[ωB97M-V//ωB97X-D3(BJ)] gaseous ReO2, name: rhenium dioxide: ground-state 2S + 1 value = 4
[ωB97M-V//ωB97X-D3(BJ)] gaseous SnH(NMe2)2⁺, cation of: bis(dimethylamido)hydridotin: ground-state 2S + 1 value = 1
[ωB97M-V//ωB97X-D3(BJ)] gaseous RhI(CO)3⁺, cation of: tricarbonyliodorhodium: ground-state 2S + 1 value = 2
[ωB97M-V//ωB97X-D3(BJ)] gaseous NiHCp: 2S + 1 of the lowest-energy spin state = 3
[ωB97M-V//PBE0-D3(BJ)] gaseous Co(tfac)3, tfac: trifluoroacetylacetonato: spin multiplicity of the lowest-energy spin state = 1
[ωB97M-V//PBE0-D3(BJ)] gaseous [Cu(triaz)]2, triaz: 1,3-diisopropyltriazenido: spin multiplicity of the lowest-energy spin state = 1
[ωB97M-V//ωB97X-D3(BJ)] gaseous RhH2F⁺, rearranged, cation of: fluorodihydridorhodium (remark: a ground state's spin is unsure): ground-state 2S + 1 value = 4
[ωB97M-V//ωB97X-D3(BJ)] gaseous Ni(NMe2)⁻, anion of: (dimethylamido)nickel (remark: a ground state's spin is unsure): ground-state 2S + 1 value = 3